B$_{2}$NP (space group No. 115); r2SCAN+D4; E$_{form}$ -0.40 eV/atom
SnTaS$_{3}$Se (space group No. 156); rVV10; E$_{form}$ -0.56 eV/atom
Hf$_{3}$Ge (space group No. 221); r2SCAN+rVV10; E$_{form}$ -0.30 eV/atom
AuNbB (space group No. 189); WC (remark: doubtful: it includes the strain energy of another functional's geometry); E$_{form}$ -0.01 eV/atom